Simulation summary

Cd3Pb3Se2Te4 (P3m1) / DFT-PBE / density: 5.697 g/cc / mean nearest-neighbor separation: 2.877 Å / lattice parameter a: 4.628 Å / cell parameter along the c axis: 25.57 Å / average distance from the Pb site to its 4 nearest neighbors: 3.113 Å
ZrSi4CGe4 (R3m) / DFT-PBE / density: 4.210 g/cc / mean nearest-neighbor separation: 2.278 Å / lattice parameter a: 3.757 Å / cell parameter along the c axis: 48.98 Å / average first-shell bond length around the Zr site: 2.075 Å
NaTaO3 (Pnma), at 8 GPa / DFT (LDA) / density: 7.787 g/cc / mean nearest-neighbor separation: 2.009 Å / d$_{min}$(Ta–any atom): 1.951 Å [lab value: NaTaO3 (perovskite type, Pnma) at ambient pressure: density = 7.119 g/cm³ (X-ray cell volume)]
NaBiTi2O6 (C2/m) / DFT-PBE / density: 4.463 g/cc / mean nearest-neighbor separation: 1.953 Å / lattice parameter a: 10.91 Å / lattice constant b: 5.461 Å / cell parameter along the c axis: 5.698 Å / interaxial angle β in the conventional cell: 111.8 deg [lab value: Na0.5Bi0.5TiO3 (alloy, rhombohedral perovskite, R3c): density = 6.01 g/cm³ (ceramic, X-ray density, powder XRD Rietveld)]